First-principles data

compound & case & method & GS spin multiplicity \\
\hline
gaseous NiCl2(NMe3)⁻ & anion of: dichloro(trimethylamine)nickel & ωB97M-V//ωB97X-D3(BJ) & 2 \\
gaseous CrCl3 & name: chromium trichloride & ωB97M-V//ωB97X-D3(BJ) & 4 \\